compound  space group  theory  bulk modulus [GPa]
Sn6Fe6Nb  P6/mmm, #191  SevenNet-0 (machine-learned potential)  112
Na3AsS3  R3c, #161  PBEsol  24